formula; symmetry; method; remark; result
Al2Ni4Y2Ca; C2/m, monoclinic; r²SCAN; -; "Bader partial charge averaged over Ca sites 1.36 e; Bader partial charge averaged over Y sites 1.53 e; Bader partial charge averaged over Ni sites -1.63 e; Bader partial charge averaged over Al sites 1.04 e"
PaIn2HgI6; R3, rhombohedral; r²SCAN+rVV10; -; "Pa 5f orbital occupancy per atom 1.8; Pa 5f-band center vs. VBM (occupied states) -0.87 eV; I 5p orbital occupancy per atom 5.2; I 5p-band center vs. VBM (occupied states) -2.70 eV"
Ca3Ag9In2; Immm; r²SCAN; -; "unscreened free-carrier plasma energy ħω_p 4.51 eV; unscreened plasma energy (minimum over polarisation directions) 3.83 eV; lowest plasmon frequency 8.37 eV; plasmonic quality factor −ε1/ε2 at 633 nm 1.6; solar-weighted absorptance of an optically thick sample 22 %; visible light transmittance of a 10 nm film 38 %"
Sc3AsP; Pmmn, orthorhombic; r²SCAN; -; "average Bader volume per Sc atom 12.8 Å3; average Bader volume per As atom 32.8 Å3; average Bader volume per P atom 28.7 Å3"
Ir2RhCaB2; Cmmm, orthorhombic; r²SCAN; -; "wavelength of the dip in reflectivity 720 nm; dip reflectivity R_dip 42 %"
Pt3Mg; Cmmm, orthorhombic; r²SCAN; -; "imaginary dielectric function ε2 (interband only) at 0.5 eV 81; imaginary dielectric function ε2 (interband only) at 0.75 eV 49; imaginary dielectric function ε2 (interband only) at 1 eV 30; imaginary dielectric function ε2 (interband only) at 1.25 eV 21; imaginary dielectric function ε2 (interband only) at 1.5 eV 17; imaginary dielectric function ε2 (interband only) at 2 eV 14"
DyNiSO7H3; Pnma, orthorhombic; r²SCAN+U shifted to the HSE06 gap; -; "refractive index at 589 nm for light polarized along a 1.72; nb(589 nm) 1.70; c-axis refractive index at 589 nm 1.71"
AgLiGeF6; P-31c, trigonal; r²SCAN; -; ΔHf -2.50 eV/atom
Nd3Pt2; R-3; r²SCAN; -; maximum ρλ over the transport axes 27.9 ×10⁻¹⁶ Ω m²
NH4Gd(C2O4)2·H2O; P2/c, monoclinic; r²SCAN+rVV10; -; "Bader partial charge averaged over N sites -1.18 e; Bader partial charge averaged over H sites 0.55 e; Bader partial charge averaged over Gd sites 2.28 e; Bader partial charge averaged over C sites 1.75 e; Bader partial charge averaged over O sites -1.27 e"
SmAsSe; P4/nmm; HSE; 4f levels left out; calculated bandgap energy 0.00 eV
SnAl4Pd3La2; P-4m2, tetragonal; r²SCAN; -; "absorption cross section per unit volume of a small sphere in water from 400 to 700 nm 20 μm²/μm³; absorption cross section per unit volume of a small sphere in water from 700 to 1350 nm 6.9 μm²/μm³"
ordered SrGa0.5Al3.5; P-4m2, tetragonal; r²SCAN; -; "magnitude of CQ(Ga) 23.0 MHz; maximum gallium nuclear quadrupole resonance (NQR) frequency 11.5 MHz"
Pd4MgCa2Si3; P-4m2, tetragonal; r²SCAN; -; "unscreened free-carrier plasma energy ħω_p 4.89 eV; unscreened plasma energy (minimum over polarisation directions) 4.29 eV; lowest plasmon frequency 13.17 eV; plasmonic quality factor −ε1/ε2 at 633 nm 0.92; solar-weighted absorptance of an optically thick sample 32 %; visible light transmittance of a 10 nm film 43 %"
Sn2PdSc; I4/mmm, tetragonal; r²SCAN; -; "Bader partial charge averaged over Sc sites 1.52 e; Bader partial charge averaged over Pd sites -0.90 e; Bader partial charge averaged over Sn sites -0.31 e"
Ti2RhAl; F-43m; r²SCAN; -; magnetization M 0.52 μB per atom
Cu3BiO4; Pm-3n, cubic; r²SCAN; metallic, and in good metals electrons carry most of the heat; "ratio of bulk modulus to shear modulus 3.47; vl 5.33 km/s; transverse speed of sound 2.43 km/s; Debye-averaged speed of sound 2.74 km/s; Debye temperature 361 K; lower limit of lattice thermal conductivity 1.1 W/m-K"
Mo3Ca2O8; P-1, triclinic; r²SCAN+U; -; "stiffness matrix element C11 200 GPa; stiffness matrix element C12 88.3 GPa; stiffness matrix element C13 84.1 GPa; stiffness matrix element C22 247 GPa; stiffness matrix element C23 81.8 GPa; stiffness matrix element C33 181 GPa"
OsBaKO4; I4mm, tetragonal; HSE; -; calculated bandgap energy 2.12 eV
ZnNiAc; P-6m2, hexagonal; r²SCAN; -; "Ac-site Vzz -12.7 ×10²¹ V/m²; Ac-site field-gradient asymmetry parameter 0.00; Ni-site Vzz 3.98 ×10²¹ V/m²; Ni-site field-gradient asymmetry parameter 0.00; magnitude of CQ(Ni) 15.6 MHz; maximum nickel nuclear quadrupole resonance (NQR) frequency 7.79 MHz"
Y3Ir2; R-3; r²SCAN; -; "absorption cross section per unit volume of a small sphere in water from 400 to 700 nm 13 μm²/μm³; absorption cross section per unit volume of a small sphere in water from 700 to 1350 nm 5.0 μm²/μm³"
Ni3Ca2P4; P-4m2, tetragonal; r²SCAN; -; "nearest-neighbour Ni–P distance 2.24 angstrom; smallest phosphorus–phosphorus separation d_min 2.27 angstrom; nearest-neighbour Ca–Ni distance 2.91 angstrom"
Cu2AcYGe2; P-3m1, trigonal; r²SCAN; -; "Y 4d projected DOS at the Fermi level (states/eV per Y atom) 0.26; Ac 6d projected DOS at the Fermi level (states/eV per Ac atom) 0.65; Ac 5f projected DOS at the Fermi level (states/eV per Ac atom) 0.030; Cu 3d projected DOS at the Fermi level (states/eV per Cu atom) 0.068; Ge 4s projected DOS at the Fermi level (states/eV per Ge atom) 0.003; Ge 4p projected DOS at the Fermi level (states/eV per Ge atom) 0.13"
AlHf2Ge; P2_1/m, monoclinic; r²SCAN; -; density of states at the Fermi energy 0.44 per eV per atom